First-principles data

Formula & Space group & System & Method & Calculated band gap [eV] & measured \\
\hline
La$_{5}$LiS$_{8}$ & I-4 & - & HSE06 & 2.8 & - \\
F$_{4}$MgRbTl & I4mm & +2.4% equibiaxial strain in (001) & r2SCAN+D4 & 4.8 & - \\
Al$_{2}$BiGa$_{3}$P$_{4}$ & R3m & - & PBEsol & 0.0 & - \\
GaAl3BP5 & R3m & - & HSE06 & 1.7 & - \\
F$_{8}$In$_{2}$Ta & C2/m & - & r2SCAN+rVV10 & 0.0 & - \\
BiNa$_2$IO$_6$ & Fm$\bar{3}$m & - & GW (G0W0 from HSE06) & 3.2 & - \\
CuLa$_{2}$PtZn$_{4}$ & Amm2 & - & vdW-DF2 & 0.0 & - \\
SnGe2N4 & Imma & - & HSE06 & 2.0 & - \\
YCuOSe & P4/nmm & at 10 GPa & N12 & 1.8 & YCuOSe (tetragonal, P4/nmm) at ambient pressure: optical gap = 2.58 eV (powder, direct, diffuse reflection) \\
AlGeIn$_{3}$O$_{8}$ & Cm & - & DD-r2SCANH & 4.1 & - \\
CuMoNi & P-6m2 & - & PBEsol & 0.0 & - \\
W4VC5 & P-6m2 & - & HSEsol & 0.0 & - \\
BaCa$_{2}$S$_{3}$ & Immm & - & HSE06 & 2.9 & - \\
SrRuTeO6 & P312 & -2.4% uniaxial strain along [0001] & PBEsol & 0.0 & - \\
ordered Cs$_{1.25}$K$_{0.75}$S$_{0.5}$Se$_{0.5}$ & Cm & uniaxial strain ∥ [100]: -1.2% & DD-RSH-CAM & 4.0 & - \\
ordered MgBr$_{0.5}$I$_{1.5}$ & Pm & +3% strain along the [010] axis, no transverse cell relaxation & HSE06+D3 & 4.5 & - \\